With DFT (PBEsol), we obtain for SnScMg2 (P4/mmm) (biaxial ε_∥ = +2.4%, (001) plane) (remark: without LO-TO splitting) a highest optical phonon frequency at Γ of 264 cm-1.

Calculations on calcium metagermanate perovskite (Pnma) with GW (G₀W₀@HSE06) yield a calculated electronic band gap of 4.98 eV.

Calculations on Ti2Mo2C3N (Cmmm) with PET-MAD-S 1.6 (machine-learned potential) (remark: without LO-TO splitting) yield a highest optical phonon frequency at Γ of 730 cm-1.

Calculations on RuPt2Mo4Nb (P-4m2) with r2SCAN+SOC yield a volume per atom of 15.6 Å³ per atom.